DFT results

* OV⁰ defect with one side-site and one back-site C atom in cubic SiC strained by (+2%, +2%, −2%): VASP (PBE, k-mesh) 0–0 transition energy 0.7954 eV, total HR factor (S) 1.93, radiative lifetime 141 ns
* NV defect (q = −1) in 3C-SiC with strain components of +0.75%, +0.75% and +2%: VASP (PBE, k-mesh) 0–0 transition energy 0.9016 eV, linear Stark dipole along the z axis -0.367 D
* substitutional carbon complex at sites B(0,0), B(1,-1), B(1,1), N(-1,-1), N(0,0) and N(1,0) in hexagonal boron nitride: ΔSCF with r²SCAN (spin-purified singlet) 0–0 transition energy 1.720 eV